DFT results

- c-[C(CH)CCCHCH(O)]* + O* → c-[C(CH)CCCCH(O)]* + OH* on Ir(100): RPBE//rev-vdW-DF2 E$_{a}$ relative to separately adsorbed reactants 1.58 eV
- surface reaction MoCl$_{4}$(ads) + Al(ads) → MoCl$_{3}$(ads) + AlCl(ads) on Mo(110) bearing 14.3 preadsorbed Al per nm², 1.12 nm² cell: optB88-vdW//rev-vdW-DF2 (remark: the same calculation in rev-vdW-DF2 missed its lab check on clean surfaces' barriers; it may split as it lands; the barrier may be too low, as DFT didn't follow the whole path) E$_{a}$ relative to separately adsorbed reactants 0.62 eV
- reaction Zr(Cp)* + H* → Zr* + CpH* on Al-terminated D023-ZrAl3(110): RPBE//rev-vdW-DF2 (remark: a lower minimum lies just before the saddle; only an estimate, as no saddle converged) E$_{a}$ relative to separately adsorbed reactants 3.61 eV
- the reaction H2* + I* → HI* + H* on Hf/N-terminated HfN(100): optB88-vdW//rev-vdW-DF2 (remark: the same calculation in rev-vdW-DF2 missed its lab check; freeing the products takes more than this barrier; the path's real top is probably higher; only an estimate, as no saddle converged; a reactant or product has no intact minimum) E$_{a}$ relative to separately adsorbed reactants 1.96 eV